Computed values

1. (100)-oriented MoSi2-type Au2Al surface, 11.7-Å-thick slab: PBEsol WF 4.64 eV
2. ZrVB4 (P6/mmm, hexagonal), Hf replacing Zr (Hf(Zr)), sublattice concentration 1/4: PBEsol (remark: doubtful: two programs disagree under PBEsol) k (589 nm) 2.688
3. β-Na2ThF6: PBEsol average volume per atom 13.2 Å3/atom
4. TeSe2, two-dimensional crystal: SCAN+rVV10 E_vac − E_VBM 5.87 eV
5. NaBa3RuO6 (R-3c, rhombohedral): HSE06 (remark: not the ground state) calculated maximum gap around the Fermi energy 2.490 eV, calculated highest occupied to lowest unoccupied eigenvalue gap 2.490 eV, highest spin moment of any atom 1.873 Bohr magnetons
6. CsClF (I4/mmm, tetragonal): PBEsol stiffness matrix element C33 51.67 GPa, stiffness matrix element C44 5.11 GPa, isotropic Poisson ratio (VRH) 0.321, polycrystalline longitudinal elastic wave velocity vl 2.880 km s⁻¹, speed of sound (shear waves, polycrystal) 1.478 km s⁻¹, θD^el 162.6 K
7. (101)-oriented RbCaF3 surface (P4/mbm, tetragonal), 14.5-Å-thick slab: r²SCAN+D3(BJ)-ATM calculated band gap Eg 6.37 eV [experiment: bulk RbCaF3 (perovskite, Pm-3m): band gap 10.8 eV (impurity luminescence excitation spectrum)]
8. PtAgF6 (R-3, rhombohedral), neutral antisite Pt on the Ag sublattice (PtAg), 32 atoms/cell: LDA density of electronic states g(E) within roughly 0.4 eV on either side of the Fermi level 0.608 states/eV per atom
9. ZrPtSSe3, Sn substituting for Zr in a sheet, 1 in 6: BLYP (remark: doubtful) E_vac − E_CBM 4.63 eV
10. ScTe3 (P21/m, monoclinic): r²SCAN+D3(BJ) average volume per atom 27.9 Å3/atom
11. Cu8Ti2Pt (C2/m, monoclinic): PBEsol density of electronic states g(E) within roughly 0.4 eV on either side of the Fermi level 0.642 states/eV per atom, spin polarization ratio near the Fermi energy 3.66 %, highest spin moment of any atom 0.229 Bohr magnetons, energy relative to the composition-weighted average of Cu8Ti3 and Cu8Pt3 in their C2/m forms -0.765 meV atom⁻¹
12. CdZn5S3Se3 (Cm, monoclinic), Li replacing Zn (LiZn) (site 3 of 5), sublattice concentration 1/15: r²SCAN+D4 ΔE_sub 0.38 eV
13. Ti2ZrMoS8 (C2/m): rVV10 net magnetization 0.15 Bohr magnetons per atom
14. YIr2GaSi (P4/nmm, tetragonal): r²SCAN+SOC density of electronic states g(E) within roughly 0.4 eV on either side of the Fermi level 0.482 states/eV per atom
15. ordered Mg0.4Cd0.6S0.6Se0.4 (Imm2, orthorhombic): SG4 (remark: doubtful: it includes the strain energy of another functional's geometry) formation enthalpy -0.82 eV/atom
16. La3Sc3As2S (Cm): HSE06 calculated band gap Eg 0.00 eV